Simulation summary

BaCu<sub>5</sub>Au<sub>7</sub> (Imm2) by DFT (r2SCAN) => N(E<sub>F</sub>) 0.22 per eV per atom
AgIn<sub>4</sub> (I4/m) by DFT (r2SCAN) => N(E<sub>F</sub>) 0.42 per eV per atom
CaZnIn<sub>5</sub> (P4/mmm) by DFT (r2SCAN) => N(E<sub>F</sub>) 0.35 per eV per atom
Ni<sub>3</sub>SnSe<sub>4</sub> (C2) by DFT (r2SCAN) => N(E<sub>F</sub>) 0.34 per eV per atom
ordered Ba<sub>0.5</sub>Sr<sub>0.5</sub>GaGe (P6<sub>3</sub>/mmc) by DFT (r2SCAN) => N(E<sub>F</sub>) 0.47 per eV per atom
TaNb6Ni6 (R-3m) by DFT (r2SCAN) => N(E<sub>F</sub>) 0.89 per eV per atom
ScPd<sub>4</sub>Au (Cmmm) by DFT (r2SCAN) => N(E<sub>F</sub>) 0.29 per eV per atom
Sc<sub>2</sub>Rh<sub>3</sub>Zn<sub>2</sub> (C2/m) by DFT (r2SCAN) => N(E<sub>F</sub>) 0.41 per eV per atom
Ba<sub>7</sub>Ge<sub>3</sub>N<sub>2</sub> (Cmmm) by DFT (r2SCAN) => N(E<sub>F</sub>) 0.16 per eV per atom
Sr<sub>2</sub>Pd<sub>12</sub>Sb<sub>7</sub> (P-3) by DFT (r2SCAN) => N(E<sub>F</sub>) 0.48 per eV per atom
MnFe<sub>2</sub>Rh (I-4m2) by DFT (r2SCAN) => N(E<sub>F</sub>) 0.93 per eV per atom
CrV<sub>2</sub>Te<sub>2</sub>Se<sub>4</sub> (Pc) by r²SCAN+rVV10 => N(E<sub>F</sub>) 0.23 per eV per atom
Ca<sub>2</sub>Au<sub>3</sub>Si (Pmm2) by DFT (r2SCAN) => N(E<sub>F</sub>) 0.35 per eV per atom
Ag<sub>4</sub>Bi<sub>3</sub>GeTe<sub>8</sub> (R-3m) by r²SCAN+rVV10 => N(E<sub>F</sub>) 0.24 per eV per atom
Ru<sub>2</sub>VGe (P4/mmm) by DFT (r2SCAN) => N(E<sub>F</sub>) 0.36 per eV per atom
HfNiGa<sub>2</sub> (I4mm) by DFT (r2SCAN) => N(E<sub>F</sub>) 0.34 per eV per atom
La6NiIr2 (P21/c) by DFT (r2SCAN) => N(E<sub>F</sub>) 1.02 per eV per atom
ScPt2Sn (Pmmn) by DFT (r2SCAN) => N(E<sub>F</sub>) 0.50 per eV per atom
Dy<sub>2</sub>Ru<sub>3</sub>Ga<sub>9</sub> (Cmcm) by DFT (r2SCAN) => N(E<sub>F</sub>) 0.43 per eV per atom
Y4RhAg3 (P4/mmm) by DFT (r2SCAN) => N(E<sub>F</sub>) 0.65 per eV per atom
ordered Sc<sub>2</sub>SbTe<sub>0.5</sub>Se<sub>0.5</sub> (P2/m) by DFT (r2SCAN) => N(E<sub>F</sub>) 0.50 per eV per atom
Mn<sub>2</sub>RhSi (I-4m2) by DFT (r2SCAN) => N(E<sub>F</sub>) 0.51 per eV per atom
Y<sub>5</sub>Ru<sub>4</sub>In (P4/mmm) by DFT (r2SCAN) => N(E<sub>F</sub>) 0.55 per eV per atom
CoNiPt<sub>2</sub> (Pmmm) by DFT (r2SCAN) => N(E<sub>F</sub>) 0.89 per eV per atom
Ca<sub>4</sub>PtAg<sub>3</sub> (P4/mmm) by DFT (r2SCAN) => N(E<sub>F</sub>) 0.60 per eV per atom
AgAu<sub>6</sub>Ga (P4/mmm) by DFT (r2SCAN) => N(E<sub>F</sub>) 0.32 per eV per atom
Ag<sub>2</sub>Au<sub>2</sub>In (C2/m) by DFT (r2SCAN) => N(E<sub>F</sub>) 0.26 per eV per atom
Ba<sub>2</sub>MgAu<sub>3</sub>Zn<sub>4</sub> (P-4m2) by DFT (r2SCAN) => N(E<sub>F</sub>) 0.45 per eV per atom
K<sub>2</sub>AgI<sub>4</sub> (P2<sub>1</sub>/m) by r²SCAN+rVV10 => N(E<sub>F</sub>) 0.093 per eV per atom
Ti<sub>3</sub>Rh<sub>4</sub>Au (R-3m) by DFT (r2SCAN) => N(E<sub>F</sub>) 0.61 per eV per atom
Ni3Ir2 (R-3m) by DFT (r2SCAN) => N(E<sub>F</sub>) 1.04 per eV per atom
HfPdAl (P-62m) by DFT (r2SCAN) => N(E<sub>F</sub>) 0.25 per eV per atom